Task: estimate the r²SCAN result for Sr2Ir4Ge3As (P-4m2, no. 115).
Answer: nearest-neighbour Ir–As distance 2.48 Å, nearest-neighbour Ir–Ge distance 2.48 Å and nearest-neighbour Sr–Ge distance 3.29 Å

Task: estimate the r²SCAN result for NaPu(SO4)2 (I-4, no. 82).
Answer: nearest-neighbour S–O distance 1.48 Å, nearest-neighbour Pu–O distance 2.50 Å and nearest-neighbour Na–O distance 2.52 Å

Q: What does r²SCAN give for Sr3Pt4Si4 (Immm, no. 71)?
A: The shortest Si–Si distance is 2.37 Å, the nearest-neighbour Pt–Si distance is 2.43 Å, the nearest-neighbour Sr–Si distance is 3.22 Å and the nearest-neighbour Sr–Pt distance is 3.25 Å.

Q: What does r²SCAN+rVV10 give for Ru(NH3)4(HSO3)2 (P21/c, no. 14)?
A: The nearest-neighbour O–H distance is 1.00 Å, the nearest-neighbour N–H distance is 1.02 Å, the nearest-neighbour O–S distance is 1.48 Å and the nearest-neighbour Ru–N distance is 2.14 Å.

Q: What does r²SCAN+rVV10 give for AuSn4Te2Se (P2/m, no. 10)?
A: The nearest-neighbour Au–Sn distance is 2.83 Å, the nearest-neighbour Sn–Se distance is 2.94 Å and the nearest-neighbour Sn–Te distance is 3.09 Å.

Q: What does r²SCAN+rVV10 give for NaPmTe2 (R-3m)?
A: The nearest-neighbour Pm–Te distance is 3.15 Å and the nearest-neighbour Na–Te distance is 3.23 Å.

Task: estimate the r²SCAN result for KAu(IO3)4 (P1, no. 1).
Answer: nearest-neighbour I–O distance 1.79 Å, nearest-neighbour Au–O distance 1.98 Å and nearest-neighbour K–O distance 2.75 Å

Task: estimate the r²SCAN result for Sr2Pt4Zn3Ga (P-4m2, no. 115).
Answer: nearest-neighbour Pt–Zn distance 2.53 Å, nearest-neighbour Pt–Ga distance 2.54 Å and nearest-neighbour Sr–Zn distance 3.27 Å